Crystal, Symmetry, Case, Theory, Calculated electronic band gap [eV]
orthorhombic ordered In0.5Al0.5P0.5As0.5 (1 0 0), Pmn21, 8.2 Å thick film, HSE06@PBE, 2.06
HgGe2S2, R-3m, "(11-20) surface, 7.1 Å film", DFT-r2SCAN, 0.00
L21 VNi2Ga (1 1 0), -, 6.1 Å thick film, DFT-r2SCAN, 0.00
In5N2P3, Cm, "(010) surface, 3.9 Å film", HISS, 2.85